bare TiN (100) substrate, surface Ti atom (bonded to 5 N, and to C of the adsorbate; 0.1 Å above the adsorbate-free surface's top heavy atom) beside the adsorbed product of the step AlMe2(OiPr) → AlMe(OiPr)* + Me*, surface concentration Γ = 0.86 nm⁻² by r2SCAN+rVV10 (remark: the program warned about the relaxation's electronic state; the product may have lower forms) -> shortest bond length Ti-N 2.08 Å, longest bond length Ti-N 2.28 Å, bond length Ti-C (to the adsorbate) 2.17 Å
pristine palladium (111) substrate, Ti atom (in C6H18N3Ti; bonded to 3 N, and to 3 Pd of the surface) of the adsorbed product of the step Ti(NMe2)4 → Ti(NMe2)3* + NMe2*, surface concentration Γ = 0.95 nm⁻² by r2SCAN+rVV10 (remark: the product may have lower forms) -> shortest bond length Ti-N 1.91 Å, longest bond length Ti-N 2.01 Å, shortest bond length Ti-Pd (to the surface) 2.43 Å, longest bond length Ti-Pd (to the surface) 2.66 Å, height above the adsorbate-free surface's top heavy atom 2.1 Å